Computed values

r²SCAN+rVV10 gives an NbOI2-type monolayer of NbOCl2 (at +4% biaxial strain, uniform polarization reversal at fixed lattice, s is the path length over all atoms) (remark: not checked against measurements) a polar displacement of the metals along the metal-oxygen chain axis at s = 0.07 Å of 0.23 Å, a polar displacement of the metals along the metal-oxygen chain axis at s = 0.16 Å of 0.17 Å, a polar displacement of the metals along the metal-oxygen chain axis at s = 0.24 Å of 0.12 Å, a polar displacement of the metals along the metal-oxygen chain axis at s = 0.35 Å of 0.04 Å and a polar displacement of the metals along the metal-oxygen chain axis at s = 0.47 Å of 0.00 Å.